Calculated properties

Crystal, Space group, Method, Remark, Hole mass (harmonic mean over directions) [m_e]
Tl₃VSeS₃, R3m, r²SCAN+SOC, doubtful, 0.894